DFT results

Within AM05, ordered Sn$_{0.5}$Si$_{0.5}$O$_2$ (C222$_1$, No. 20) is found to have a m$_e$* of 0.57 m0.

Within r2SCAN+D3(BJ), BiSbSeTe2 (Cm) is found to have a m$_e$* of 0.10 m0.

A sheet of rhombohedral Bi2Te3 (R-3m) (1 layer) was studied in rev-vdW-DF2, where its m$_e$* equals 0.09 m0.

Within DFT-PBEsol, Be$_2$CdSe$_2$S (Cc, No. 9) is found to have a m$_e$* of 0.23 m0.

Within WC, ordered Hf$_{0.75}$Zr$_{0.25}$Se$_2$ (P1, No. 1) is found to have a m$_e$* of 0.59 m0.

Within DFT (LDA), a sheet of PbMn2Br6 (C2/m) (2 layers) is found to have a m$_e$* of 1.32 m0.

InAsS$_2$Se$_2$ (C2, No. 5) was studied in DFT (r2SCAN), where its m$_e$* equals 0.74 m0.

Within TM, HfLi$_2$Br$_6$ (P-31m, No. 162) (remark: doubtful) is found to have a m$_e$* of 2.48 m0.